- KCuH2 (C2/m), neutral Cu vacancy, 32-atom cell: r2SCAN average displacement of first-nearest-neighbor atoms away from the defect site 0.272 Å, largest atomic shift in the host crystal 0.413 Å